{"compound": "Mo₃Al₄", "space_group": "I4/mmm", "system": "fixed Cr₃Al₄ cell", "method": "TASK", "density of states within about 0.2 eV of the Fermi level [states/eV per atom]": 0.540}
{"compound": "W₂Ru₇Co", "space_group": "P3m1", "system": "[11̄00], [0001] shear strain component = +4.5%", "method": "r2SCAN meta-GGA", "density of states within about 0.2 eV of the Fermi level [states/eV per atom]": 0.861, "spin polarisation near the Fermi level [%]": -3.67, "largest spin moment on one atom [μB]": 1.561}
{"compound": "ZrAuCuIn", "space_group": "F4̄3m", "system": "fixed ZrRhCuIn cell", "method": "GGA-PBEsol", "density of states within about 0.2 eV of the Fermi level [states/eV per atom]": 0.351, "mean Fermi velocity [10⁵ m/s]": 6.377}
{"compound": "SnGeP₂", "space_group": "I4̄2d", "method": "r2SCAN meta-GGA", "density of states within about 0.2 eV of the Fermi level [states/eV per atom]": 0.215}
{"compound": "AuIn₂SnBi", "space_group": "P3m1", "method": "SCAN+rVV10", "density of states within about 0.2 eV of the Fermi level [states/eV per atom]": 0.455}
{"compound": "BaScGeF", "space_group": "P4/nmm", "system": "fixed BaAlGeF cell", "method": "SG4", "density of states within about 0.2 eV of the Fermi level [states/eV per atom]": 0.491}
{"compound": "Pd₇Pb", "space_group": "Fm3̄m", "method": "DFT-LDA", "density of states within about 0.2 eV of the Fermi level [states/eV per atom]": 1.325}
{"compound": "Ge2Si", "space_group": "I4/mcm", "method": "SG4", "density of states within about 0.2 eV of the Fermi level [states/eV per atom]": 0.404}
{"compound": "Ni₈FeCo", "space_group": "Cmmm", "system": "fixed Rh₈FeCo cell", "method": "r2SCAN meta-GGA", "density of states within about 0.2 eV of the Fermi level [states/eV per atom]": 1.107, "spin polarisation near the Fermi level [%]": -68.92, "largest spin moment on one atom [μB]": 3.311}
{"compound": "Ca₂N₂S", "space_group": "C2/c", "system": "at a pressure of 2 GPa", "method": "DFT-LDA", "density of states within about 0.2 eV of the Fermi level [states/eV per atom]": 0.512}
{"compound": "PbZnSe₂", "space_group": "P4/mmm", "method": "GGA-PBEsol", "density of states within about 0.2 eV of the Fermi level [states/eV per atom]": 0.223, "mean Fermi velocity [10⁵ m/s]": 7.346}
{"compound": "Zr₂Ta₃NbN₂", "space_group": "P4mm", "system": "(001) in-plane biaxial strain of +1.6%, no out-of-plane cell relaxation", "method": "GGA-PBEsol", "density of states within about 0.2 eV of the Fermi level [states/eV per atom]": 0.625, "energy relative to the unstrained cell [meV/atom]": 10.80, "mean in-plane stress, positive in tension [GPa]": 7.029}
{"compound": "CoPt2Cu3", "space_group": "Pmmm", "system": "+0.5% biaxial strain in the (001) plane", "method": "WC", "density of states within about 0.2 eV of the Fermi level [states/eV per atom]": 0.711, "spin polarisation near the Fermi level [%]": -48.71, "largest spin moment on one atom [μB]": 1.884}
{"compound": "CoPd₅", "space_group": "R32", "system": "(0001) in-plane biaxial strain of -3%, no out-of-plane cell relaxation", "method": "r2SCAN meta-GGA", "density of states within about 0.2 eV of the Fermi level [states/eV per atom]": 1.001, "spin polarisation near the Fermi level [%]": -61.88, "largest spin moment on one atom [μB]": 2.329, "mean in-plane stress, positive in tension [GPa]": -15.20}
{"compound": "Y₂Pt₄ZnGa₃", "space_group": "P4̄m2", "method": "LDA (VWN)", "density of states within about 0.2 eV of the Fermi level [states/eV per atom]": 0.440}
{"compound": "MnCo₂B₄", "space_group": "Immm", "method": "HSE06 hybrid DFT", "density of states within about 0.2 eV of the Fermi level [states/eV per atom]": 0.175, "spin polarisation near the Fermi level [%]": 10.74, "largest spin moment on one atom [μB]": 2.964}
{"compound": "Pt₂PbGe₂", "space_group": "P6₃/mmc", "method": "BEEF-vdW", "density of states within about 0.2 eV of the Fermi level [states/eV per atom]": 0.390}
{"compound": "FeSi-type PtAl", "method": "DFT-LDA", "density of states within about 0.2 eV of the Fermi level [states/eV per atom]": 0.224}
{"compound": "RhPdBi", "space_group": "P4/nmm", "method": "r2SCAN+rVV10", "density of states within about 0.2 eV of the Fermi level [states/eV per atom]": 0.342}
{"compound": "CuGeIn₂O₅", "space_group": "P3m1", "method": "DFT-LDA", "density of states within about 0.2 eV of the Fermi level [states/eV per atom]": 0.364}
{"compound": "YBi", "space_group": "Pm-3m", "system": "on the lattice of ScBi", "method": "GGA-PBEsol", "density of states within about 0.2 eV of the Fermi level [states/eV per atom]": 1.103}
{"compound": "nickel subselenide", "space_group": "Cmcm", "system": "fixed Ni₃S₂ cell", "method": "SOGGA", "density of states within about 0.2 eV of the Fermi level [states/eV per atom]": 0.626}
{"compound": "Ni3Co4Ga", "space_group": "P4/mmm", "method": "GGA-PBEsol", "density of states within about 0.2 eV of the Fermi level [states/eV per atom]": 1.290, "spin polarisation near the Fermi level [%]": -69.11, "largest spin moment on one atom [μB]": 1.533}
{"compound": "Ir₃Pt₄Cu", "space_group": "P4/mmm", "system": "fixed Co₃Pt₄Cu cell", "method": "LDA+SOC", "density of states within about 0.2 eV of the Fermi level [states/eV per atom]": 1.165}
{"compound": "Ru₃Co₃Ni", "space_group": "I4mm", "method": "GGA-PBEsol", "density of states within about 0.2 eV of the Fermi level [states/eV per atom]": 1.346, "spin polarisation near the Fermi level [%]": -18.44, "largest spin moment on one atom [μB]": 1.188}
{"compound": "Fe3Ge", "space_group": "Fm-3m", "system": "no spin", "method": "r2SCAN meta-GGA", "density of states within about 0.2 eV of the Fermi level [states/eV per atom]": 1.611, "mean Fermi velocity [10⁵ m/s]": 0.859, "energy relative to the ferromagnetic start [meV per Fe atom]": 776.5}
{"compound": "Ba2Ag4CuGe3", "space_group": "P-4m2", "method": "GGA-PBEsol", "density of states within about 0.2 eV of the Fermi level [states/eV per atom]": 0.426}
{"compound": "Sb3Te4", "space_group": "R-3m", "system": "at 4.5 GPa", "method": "r2SCAN+D3(BJ)", "density of states within about 0.2 eV of the Fermi level [states/eV per atom]": 0.439}
{"compound": "YSn₂", "space_group": "Cmcm", "system": "under biaxial strain of +1.2% in the (001) plane", "method": "MVS", "density of states within about 0.2 eV of the Fermi level [states/eV per atom]": 0.397}
{"compound": "Ti₄CrMoPt₂", "space_group": "P4/mmm", "system": "fixed Ti₄CrMoCo₂ cell", "method": "AM05", "density of states within about 0.2 eV of the Fermi level [states/eV per atom]": 0.666}
{"compound": "Pd5Ni2Sb", "space_group": "I4/mmm", "method": "OFR2", "density of states within about 0.2 eV of the Fermi level [states/eV per atom]": 1.037, "spin polarisation near the Fermi level [%]": -63.72, "largest spin moment on one atom [μB]": 0.657}
{"compound": "BaPdZn₃", "space_group": "Pm3̄m", "system": "at a pressure of 4 GPa", "method": "HSEsol", "density of states within about 0.2 eV of the Fermi level [states/eV per atom]": 0.348}